Calculated properties

Q: What does LAK on r2SCAN geometries give for an O atom (bonded to 2 Ga and 1 Zn; 2.64 Å from the defect) at an O vacancy (charge 0; the missing O was bonded to 2 Ga and 1 Zn; nearest metals Zn at 1.5 Å, Ga at 1.6 Å, Ga at 1.8 Å, Ga at 3.1 Å and Ga at 3.3 Å) in amorphous Ga-Zn-O with Ga:Zn = 2:1 (remark: such values missed their lab check; a learned potential made the glass)?
A: The ¹⁷O C_Q is -5.26 MHz.

Task: estimate the r2SCAN+rVV10 result for (Ba, W)-codoped t-HfO2 (P42/nmc) with dopants on 6.25% and 6.25% of cation sites, respectively (relaxed lattice parameters and positions (zero stress), one Hf28Ba2W2O64 SQS, no configurational averaging) (remark: not checked against measurements; the tetragonal cell is distorted, and is tetragonal only on average).
Answer: ε∞ (mean) 4.81

Q: What does HISS + one-dimensional multiphonon theory with HSE06 coupling give for vanadium (V, which isn't a vacancy) on Si's site next to interstitial H in 4H-SiC [P63mc] (on the quasi-cubic site of Si, net spin 1 μB at charge -1 and 2 μB at charge -2) (remark: such values missed their lab check badly, and real capture can be far faster)?
A: The direct multiphonon electron capture cross-section at 300 K, charge state -1 is 2e-19 cm².

Q: What does RPBE on r2SCAN+rVV10 geometries give for the bottom W(110) / wurtzite Al0.67Sc0.33N (0001) / top Al(111) capacitor at short circuit (8 cation planes thick, ordered alloy with zigzag chains of the rarer cation, bcc W and fcc Al strained to fit the film, abrupt single-domain model, at the bottom electrode) (remark: the same calculation in r2SCAN+rVV10 missed its lab check; an electrode reconstructed; includes any change in the interface's bonding)?
A: The electron barrier with polarization pointing away from the electrode minus that with it pointing toward the electrode is -0.56 eV.